Calculated properties

| formula | symmetry | system | method | remark | result |
|---|---|---|---|---|---|
| zinc-blende GaAs | F-43m | -0.8% uniaxial strain along [110] | GFN1-xTB (tight binding) | - | energy relative to the unstrained cell 0.385 meV/atom; uniaxial stress, positive in tension -0.639 GPa |
| tetragonal Ti₂CoCu | P4/mmm | -0.5% isotropic strain within the (100) plane | EAM (force field) | - | energy relative to the unstrained cell 0.077 meV/atom; mean in-plane stress, positive in tension -0.151 GPa |
| monoclinic Co₂SSb₂O | Pm | +1.5% (010) biaxial strain, out-of-plane dimension fixed | PET-OMAD-S (machine-learned potential) | - | energy relative to the unstrained cell 6.035 meV/atom; mean in-plane stress, positive in tension 4.081 GPa |
| rhombohedral C₃Si₂ | R3m | -3% isotropic strain within the (11-20) plane | MACE-MPA-0 (machine-learned potential) | - | energy relative to the unstrained cell 27.48 meV/atom; mean in-plane stress, positive in tension -15.54 GPa |
| trigonal ordered Mg₀.₅Zn₀.₅O | P3m1 | -1.5% strain along the [1-100] axis, no transverse cell relaxation | rigid-ion Morse (force field) | - | energy relative to the unstrained cell 1.602 meV/atom; uniaxial stress, positive in tension -2.906 GPa |
| monoclinic InAlO₃ | Cm | +1.6% (010) biaxial strain, out-of-plane dimension fixed | PET-OMAD-S (machine-learned potential) | - | energy relative to the unstrained cell 6.139 meV/atom; mean in-plane stress, positive in tension 5.309 GPa |
| 8H-SiC | - | +1.5% strain along the [11-20] axis, no transverse cell relaxation | GFN1-xTB (tight binding) | - | energy relative to the unstrained cell 3.099 meV/atom; uniaxial stress, positive in tension 5.803 GPa |
| tetragonal Sr₂ScNbO₆ | I4/m | uniaxially strained by -1.5% along [100] | DFT (r2SCAN) | - | energy relative to the unstrained cell 2.215 meV/atom; uniaxial stress, positive in tension -3.376 GPa |
| rhombohedral BaTiO3 | R3m | -1.6% biaxial strain in the (0001) plane | DFT-LDA | - | energy relative to the unstrained cell 8.162 meV/atom; mean in-plane stress, positive in tension -6.960 GPa |
| hexagonal Cu₆Ir₃Pt | P-6m2 | +2.4% (0001) biaxial strain, out-of-plane dimension fixed | DFT (PBEsol) | doubtful | energy relative to the unstrained cell 24.75 meV/atom |
| orthorhombic Ga₃AsSb₂ | Imm2 | under +5.4% shear between [010] and [001] | DFT (r2SCAN) | - | energy relative to the unstrained cell 11.56 meV/atom; shear stress 2.569 GPa |
| ZrTiO4 | Cm | -1.2% biaxial strain in the (010) plane | PET-MAD-S 1.6 (machine-learned potential) | - | energy relative to the unstrained cell 3.838 meV/atom; mean in-plane stress, positive in tension -3.820 GPa |
| La2YAl3O9 | P-3m1 | -0.8% uniaxial strain along [11-20] | DFT (PBE) | - | energy relative to the unstrained cell 0.728 meV/atom; uniaxial stress, positive in tension -2.711 GPa |
| cubic NiSi₂ | Fm-3m | uniaxially strained by -1% along [110] | GFN1-xTB (tight binding) | - | energy relative to the unstrained cell -1.312 meV/atom; uniaxial stress, positive in tension 1.217 GPa |
| Na3V6N11 | P4bm | +3.6% biaxial strain in the (100) plane | PET-MAD-S 1.6 (machine-learned potential) | - | energy relative to the unstrained cell 10.89 meV/atom; mean in-plane stress, positive in tension 3.473 GPa |
| tetragonal SnSeN₂S | I-4m2 | uniaxially strained by +2% along [110] | WC | - | energy relative to the unstrained cell 1.915 meV/atom; uniaxial stress, positive in tension 2.109 GPa |
| monoclinic InAu₇O₄ | C2/m | +3% (100) biaxial strain, out-of-plane dimension fixed | DFT (PBE) | - | energy relative to the unstrained cell 11.54 meV/atom; mean in-plane stress, positive in tension 3.316 GPa |
| monoclinic TiSiO₄ | P2 | +1.5% isotropic strain within the (100) plane | MACE-MPA-0 (machine-learned potential) | - | energy relative to the unstrained cell 1.108 meV/atom; mean in-plane stress, positive in tension 0.714 GPa |
| hexagonal Ti₅Ge₃ | P6₃/mcm | -3% (11-20) biaxial strain, out-of-plane dimension fixed | MACE-MPA-0 (machine-learned potential) | - | energy relative to the unstrained cell 28.76 meV/atom; mean in-plane stress, positive in tension -10.29 GPa |
| SnSi4C2Ge3 | Cm | +2% uniaxial strain along [001] | SevenNet-l3i5 (machine-learned potential) | - | energy relative to the unstrained cell 2.700 meV/atom; uniaxial stress, positive in tension 2.454 GPa |
| BiSbSe₃ | - | two-dimensional (2D) nanosheet, uniaxially strained by -1% along a shortest lattice vector | DFT (PBE) | - | energy relative to the unstrained cell 0.613 meV/atom; uniaxial stress, positive in tension -0.647 N/m |
| AlGaF6 | R-3 | +2.25% biaxial strain in the (0001) plane | MACE-MPA-0 (machine-learned potential) | - | energy relative to the unstrained cell 1.588 meV/atom; mean in-plane stress, positive in tension 0.928 GPa |
| rhombohedral TiSiC₂ | R3m | uniaxially strained by +3.6% along [0001] | DFT-LDA | - | energy relative to the unstrained cell 15.47 meV/atom; uniaxial stress, positive in tension 12.17 GPa |
| tetragonal Ta₃Nb₄Ru₇ | P4mm | +0.75% isotropic strain within the (001) plane | DFT (PBE) | doubtful | energy relative to the unstrained cell 1.267 meV/atom |